Computed values

We ran r²SCAN on a neutral B interstitial in Fe3Co5 in R-3m (32-atom cell, Fe-rich) and found that its ΔEf is 1.8 eV.
When the (110) surface of PdNiSb in F-43m (10.4 Å film) is calculated with r2SCAN+rVV10, the density of states N(E) averaged over approximately EF ± 0.2 eV is 0.691 states/eV per atom.
When a germanium dopant on a silicon site in CaSiN2 in I-42d (on 1 of 16 sublattice sites) is calculated with DFT-LDA (remark: doubtful: it includes the strain energy of another functional's geometry), the ΔE_sub is 2.4 eV.
When Au16Fe2Ti9 in C2/m (distant dopant pair) is calculated with WC, the density of states N(E) averaged over approximately EF ± 0.4 eV is 0.483 states/eV per atom.
We ran PET-OMAD-S (machine-learned potential) on the (010) surface of Cu2GeS3 in Fdd2 (11.2 Å film) and found that its surface energy per unit area is 0.4 J/m².
When the (10-10) HfBaS3 surface in R-3c (8.1-Å-thick slab) is calculated with vdW-DF-C09, the EA is 4.0 eV.
When Ag substituting for Sr in SrSnO3 in R-3c (25% Ag) is calculated with r²SCAN, the total spin moment per cell is 1 Bohr magnetons.
When the (100) WV2Si2 surface in P4/mbm (16.1-Å-thick slab) is calculated with DFT-LDA (remark: doubtful: it includes the strain energy of another functional's geometry), the surface energy per unit area is 2.8 J/m².
We ran r²SCAN on NiCoRu2 in Pmmm (remark: doubtful) and found that its atomic volume is 12 Å³ per atom.
When Ga2GeO5 in Pnnm is calculated with DFT-LDA (remark: doubtful: it includes the strain energy of another functional's geometry), the ΔEf is -2.0 eV atom⁻¹.
When a neutral tantalum vacancy in Nb5TaAs2P4 in P1 (48-atom cell, μi = μi(pure element)) is calculated with optB88-vdW (remark: doubtful: it includes the strain energy of another functional's geometry), the ΔEf is 4.1 eV.
When Ag9Cu in P2/m is calculated with MS-B86bl (remark: doubtful: it includes the strain energy of another functional's geometry), the ΔEf is 0.0 eV atom⁻¹.